Simulation summary

When atomic Si on the ferromagnetic Ni(100) surface (1.8 Si atoms/nm², most stable site) is calculated with rev-vdW-DF2, the largest displacement of a host atom is 0.08 Å and the strain energy of the host lattice is 0.07 eV.
When a vacuum-separated Hf0.5Zr0.5O2 (100) slab containing 4 cation planes and constructed from the antipolar orthorhombic structure (space group Pbca) (indexed with a = 10.0 Å, b = 5.2 Å, c = 5.1 Å, alternating Hf/Zr layers, no adsorbates) is calculated with r²SCAN on r²SCAN+rVV10 geometries (remark: not checked against measurements; it may have no barrier to the lower form; only metastable), the surface energy (mean of both faces) is 2.0 J/m2, the energy relative to the bulk monoclinic (P21/c) phase is 859.8 meV per cation and the magnitude of the difference between its faces' vacuum levels is 0.00 eV.
We ran harmonic transition-state theory on RPBE//rev-vdW-DF2 on cyclo[C(CH2O)CHCHCHCH]* → cyclo[C(CH2)CHCHCHCH]* + O* on Ir(100) (remark: the barrier may be too low, as DFT didn't follow the whole path) and found that its log10 of the forward rate constant in s⁻¹ (200 °C) is 5.5, its log10 of the forward rate constant in s⁻¹ (300 °C) is 6.9, its log10 of the forward rate constant in s⁻¹ (400 °C) is 7.9 and its log10 of the backward rate constant in s⁻¹ (300 °C, per site at unit coverages) is 3.4.
We ran r²SCAN+rVV10 on Si(110) with one H on every top Si atom after H→I exchange of 7.2 per nm² (1.25 nm² slab cell) (remark: a rebuilt layer, which a real surface needn't reach; this method missed its lab check on level shifts) and found that its highest occupied level of the slab's upper half (relative to vacuum) is -5.07 eV and its lowest unoccupied level of the slab's upper half (relative to vacuum) is -4.27 eV.
We ran RPBE on r²SCAN geometries on a Sb-for-Si substitution in Ti5Si3 in P6_3/mcm, hexagonal (remark: not checked against measurements) and found that its solution energy (against bulk Sb and bulk Si) is 1.04 eV.
When a Mg-for-Hf substitution paired with a Ta-for-Hf substitution in monoclinic HfO2 in P2_1/c, monoclinic (charge 0, spin 1/2, about C1 symmetry, nucleus: Hf with 7 O at 2.04 to 2.23 Å, 2.23 Å from the atom with the most spin) is calculated with HSE06 (remark: this charge is never the stable one; the isotropic part lacks core polarization), the isotropic ¹⁷⁷Hf hyperfine coupling a is -15.4 MHz and the axial ¹⁷⁷Hf hyperfine coupling b (A∥ = a + 2b) is -0.72 MHz.
When O2/β-Si3N4(0001) with 6.0 Cl nm⁻² and 6.0 NH nm⁻² (0.67 intact molecules per nm²) is calculated with HSE06-D3//r²SCAN+rVV10 (remark: not checked against measurements), the adsorption energy (negative if bound) is -0.08 eV.
We ran harmonic transition-state theory on RPBE//rev-vdW-DF2 on the reaction H2* + I* → HI* + H* on Al-terminated Al3Ti(110) precovered with 6.4 I per nm² (slab cell with a surface area of 1.4 nm²) (remark: the layer has a lower arrangement that the search missed; the surface itself rearranges; may be too fast, as any rise to the separated fragments isn't counted; a reactant or product has no intact minimum) and found that its log10 of the backward rate constant in s⁻¹ (300 °C, per site at unit coverages) is 1.8.
We ran transition-state theory with Eckart tunneling on PBE0-D3(BJ)//ωB97X-D3(BJ) on the gas-phase ligand exchange Rh(EtCp)(chd) + AlH3 → RhH(chd) + AlH2(EtCp) (chd: 1,3-cyclohexadiene) (remark: not checked against measurements; in ωB97M-V at 300 °C it's limited by the products' separation, so only an upper bound) and found that its log10 of the rate constant in cm³ molecule⁻¹ s⁻¹ (100 °C, high-pressure limit) is -27.4, its log10 of the rate constant in cm³ molecule⁻¹ s⁻¹ (200 °C, high-pressure limit) is -22.9, its log10 of the rate constant in cm³ molecule⁻¹ s⁻¹ (300 °C, high-pressure limit) is -20.0 and its log10 of the rate constant in cm³ molecule⁻¹ s⁻¹ (400 °C, high-pressure limit) is -17.9.
When a short-circuited MIM structure (insulator: wurtzite ZnO(0001), electrodes: RhAl(110)) (8-cation-plane slab, RhAl in the CsCl structure epitaxially strained to the slab, atomically abrupt contacts, no domain walls) is calculated with r²SCAN+rVV10 (remark: not checked against measurements; the electrode is strained by up to 6.0%; carriers spilled into the film in r2SCAN+rVV10, so barriers and fields reflect a pinned band edge, not the interface), the out-of-plane zero-field polarization of the structure in the film's middle (counted from the layered hexagonal structure) is 87.8 μC/cm² and the electric displacement field in the film's middle is 90.7 μC/cm².
We ran harmonic transition-state theory on rev-vdW-DF2 on the reaction HCOOH* → HCO* + OH* on Ru(0001) precovered with 1.3 cod per nm² (1.59 nm² cell, cod: 1,5-cyclooctadiene) (remark: this method missed its lab check on clean surfaces' barriers) and found that its log10 of the forward rate constant in s⁻¹ (200 °C) is 10.7, its log10 of the forward rate constant in s⁻¹ (300 °C) is 10.9, its log10 of the forward rate constant in s⁻¹ (400 °C) is 11.1 and its log10 of the backward rate constant in s⁻¹ (300 °C, per site at unit coverages) is 6.3.
We ran r2SCAN on a C-for-S substitution paired with a C-for-S substitution in tungstenite (WS2) in P6_3/mmc, hexagonal (2H polytype, at the measured lattice, charge -2, D3h symmetry, local vibrational mode: the highest of 5, shared by the defect's C and C, 2-fold degenerate) and found that its harmonic wavenumber is 730 cm-1 and its harmonic wavenumber (¹³C in place of ¹²C at both of the defect's C) is 703 cm-1.